Computed values

formula, space group, system, theory, net magnetization [μB per atom]
HoAgS2, #141, -, PBEsol, 0.96
YBaCuFeO5, #99, uniaxial [001] strain of +3%, rSCAN, 0.54
BiNiO3, #161, "biaxially strained by +4.5% in the (11-20) plane, cell otherwise fixed", PBE, 0.18
MnHg2Te3, #8, shear strain of +4.5% between the [010] and [001] directions, PBE, 0.00